Computed values

Within r²SCAN, monoclinic Na2ScFeO4 [#10] (remark: doubtful) is found to have an electron effective mass m* of 1.86 m₀.
MgZn5STe3Se2 [Pm] was studied in PBEsol, where its electron effective mass m* equals 0.11 m₀.
Within optB88-vdW, trigonal InAl3B2N6 [#156] (at 10 GPa) is found to have an electron effective mass m* of 0.84 m₀.
triclinic CaPb2O5 [#2] was studied in HSE06, where its electron effective mass m* equals 0.30 m₀.
Within HISS, monoclinic C5FeO5 [#15] (-1% biaxial strain in the (001) plane) is found to have an electron effective mass m* of 3.38 m₀.
Cs4Au2SbP [Amm2] was studied in r²SCAN, where its electron effective mass m* equals 0.47 m₀.
Within LDA, orthorhombic lead sulfide [#63] is found to have an electron effective mass m* of 0.14 m₀. In the lab, PbS (Fm-3m) shows an electron mass of 0.1 m_e.
trigonal W3S2Se4 [#156] (+1% uniaxial strain along [11-20]) was studied in HLE16, where its electron effective mass m* equals 0.53 m₀.
Within r2SCAN+D3(BJ), C8H7BrO2 [P-1] (remark: doubtful) is found to have an electron effective mass m* of 6.24 m₀.
triclinic C7H11NO5 [#2] (+2% uniaxial strain along [010]) was studied in HSE06+D3(BJ) (remark: doubtful), where its electron effective mass m* equals 6.04 m₀.
Within PBEsol, monoclinic Cs2Hg2Br2I3Cl [#6] (-1.6% uniaxial strain along [001]) is found to have an electron effective mass m* of 0.59 m₀.
Within rVV10, monoclinic C2H8ZnN2O4Te2 [#14] (at 8 GPa) (remark: doubtful) is found to have an electron effective mass m* of 1.02 m₀.